Computed values

cubic Mo (Im-3m), magnesium as a solute on the (110) face, Mg incorporated in the step-edge row by replacing one Mo, Mg–Mg spacing 8.1 Å along the step, steps running along [1-11] between 11.5 Å terraces on non-reconstructed vicinal (5 4 -1); PBEsol; vertical position with respect to the bulk-terminated step edge (positive upward) 0.20 Å; lateral offset from the unrelaxed step edge toward the lower terrace 0.10 Å; minimum Mg-Mo distance 2.83 Å